Computed values

| crystal | space group | system | functional | remark | apparent carrier density from the size of the mean Hall coefficient at 295 K [×10²² cm⁻³] | Hall mobility at 295 K per nm of mean free path [cm²/(V s)] |
|---|---|---|---|---|---|---|
| hexagonal ScAuGe | P6<sub>3</sub>mc, No. 186 | r2SCAN structure | LAK + Boltzmann transport with a constant mean free path | the same calculation in r2SCAN missed its lab check | 0.245 | 1.72 |
| monoclinic Ni<sub>13</sub>Ga<sub>9</sub> | C2/m, No. 12 | r2SCAN structure, axes b < c < a | r2SCAN + spin-orbit coupling + Boltzmann transport with a constant mean free path | the same calculation in r2SCAN missed its lab check | 13.2 | 0.279 |
| monoclinic Hf<sub>2</sub>CoP | P2<sub>1</sub>/m, No. 11 | r2SCAN structure, axes b < a < c | HSE06 + Boltzmann transport with a constant mean free path | the same calculation in r2SCAN missed its lab check | 13.2 | 0.296 |
| orthorhombic tantalum nickel selenide | - | r2SCAN structure, axes a < b < c | PBEsol + Boltzmann transport with a constant mean free path | the same calculation in r2SCAN missed its lab check; without dispersion, so weakly bound layers or chains may lie too far apart; the mean Hall coefficient's sign depends on the scattering that is assumed; so anisotropic that a polycrystal's value can lie far from the mean | 0.155 | 4.03 |
| orthorhombic Ba<sub>2</sub>MgIr<sub>4</sub>Ge<sub>4</sub> | Cmcm, No. 63 | r2SCAN structure, axes b < a < c | HSE06 + Boltzmann transport with a constant mean free path | the same calculation in r2SCAN missed its lab check; so anisotropic that a polycrystal's value can lie far from the mean | 0.706 | 2.57 |
| LiLaSn2 | Cmcm | r2SCAN structure, axes c < a < b | PBEsol + Boltzmann transport with a constant mean free path | the same calculation in r2SCAN missed its lab check; so anisotropic that a polycrystal's value can lie far from the mean | 0.462 | 4.33 |
| monoclinic Sr<sub>2</sub>Pt<sub>2</sub>In | C2/c, No. 15 | r2SCAN structure, axes b < c < a | r2SCAN + spin-orbit coupling + Boltzmann transport with a constant mean free path | the same calculation in r2SCAN missed its lab check | 1.11 | 1.24 |
| CsCl-type LiPb | - | r2SCAN structure | r2SCAN + Boltzmann transport with a constant mean free path | this method missed its lab check; the lattice has imaginary phonons at 295 K in one or more functionals; the bands' parts of the mean Hall coefficient nearly cancel, so unequal scattering could change even its sign | 99.1 | 0.0754 |
| SrSi2 | P4332 | r2SCAN structure | PBEsol + Boltzmann transport with a constant mean free path | the same calculation in r2SCAN missed its lab check; it has a gap, or nearly one, in some functional, so may be no metal | 0.130 | 5.70 |
| monoclinic Bi<sub>5</sub>Cu<sub>4</sub>S<sub>10</sub> | C2/m, No. 12 | r2SCAN structure, axes b < c < a | r2SCAN + Boltzmann transport with a constant mean free path | this method missed its lab check; so anisotropic that a polycrystal's value can lie far from the mean | 0.407 | 2.39 |
| rhombohedral Zr<sub>2</sub>Al<sub>4</sub>C<sub>5</sub> | R-3m, No. 166 | r2SCAN structure | PBEsol + Boltzmann transport with a constant mean free path | the same calculation in r2SCAN missed its lab check; so anisotropic that a polycrystal's value can lie far from the mean | 0.808 | 2.24 |
| monoclinic PdBi | P2<sub>1</sub>/c, No. 14 | r2SCAN structure, axes a < c < b | r2SCAN + spin-orbit coupling + Boltzmann transport with a constant mean free path | the same calculation in r2SCAN missed its lab check | 4.81 | 0.776 |
| cubic Ni<sub>2</sub>ZnGe | Fm-3m, No. 225 | r2SCAN structure | r2SCAN + spin-orbit coupling + Boltzmann transport with a constant mean free path | the same calculation in r2SCAN missed its lab check | 12.4 | 0.699 |
| ThCr2Si2-type SrCo<sub>2</sub>Si<sub>2</sub> | - | r2SCAN structure | HSE06 + Boltzmann transport with a constant mean free path | the same calculation in r2SCAN missed its lab check; the mean Hall coefficient's sign depends on the scattering that is assumed | 5.60 | 0.508 |
| rhombohedral Ti<sub>3</sub>Ni<sub>4</sub> | R-3, No. 148 | r2SCAN structure | PBEsol + Boltzmann transport with a constant mean free path | the same calculation in r2SCAN missed its lab check | 2.26 | 1.65 |
| tetragonal HfCuSiAs | P4/nmm, No. 129 | r2SCAN structure | r2SCAN + Boltzmann transport with a constant mean free path | this method missed its lab check; the bands' parts of the mean Hall coefficient nearly cancel, so unequal scattering could change even its sign; so anisotropic that a polycrystal's value can lie far from the mean | 0.990 | 2.13 |